{"formula": "ScGe2TaO6", "sg": "Fm-3m, cubic", "xc": "mBJ", "theoretical Eg [eV]": 2.59}